## Mo₃Ti (No. 11), (010) surface, 4.4-Å-thick slab
vdW-DF2 results
vacuum work function: 4.70 eV